α-quartz SiO2, Sn-H pair (Sn_Si–H_i), charge +1, C1 symmetry, local vibrational mode: the 2nd highest of 2, a bend or wag of H across its bond to O; HSE06 at r²SCAN's lattice (remark: may lie within the host's longitudinal optical band); harmonic vibrational wavenumber 1268 cm-1
2×1-reconstructed (100) face of silicon with each row consisting of identically oriented NH2–Si–Si–H dimers, band of the Mo-Cl stretch of Cl bonded to Mo (mixed with the wag of NH2 bonded to Si; 2 modes per cell) at the reacting site after the step N-H* + MoO2Cl2 → N-MoO2Cl* + HCl, 1.2 nm² supercell; r²SCAN+rVV10 (remark: the product may have lower forms); intensity-weighted mean harmonic frequency 420 cm-1
baddeleyite-type HfO2, N-N pair (N_i–N_i), charge +4, Ci symmetry, local vibrational mode: the highest of 5, shared by the defect's N and N; r2SCAN (remark: its lab check passed, but had no case like this); harmonic vibrational wavenumber 1028 cm-1; harmonic LVM frequency (defect nitrogen pair as ¹⁵N¹⁵N instead of ¹⁴N¹⁴N) 1000 cm-1
β-Si3N4(0001) (NH2: 6.0 nm⁻², NH: 6.0 nm⁻²), band of the scissor of NH2 bonded to Hf and Si (the higher in wavenumber of 2 such; one mode per cell) at the reacting site after the step N-H* + Hf(OMe)4 → N-Hf(OMe)3* + MeOH, 1.5 nm² supercell; rev-vdW-DF2 (remark: such values missed their lab check in r2SCAN+rVV10; the product may have lower forms); ω_harm 1544 cm-1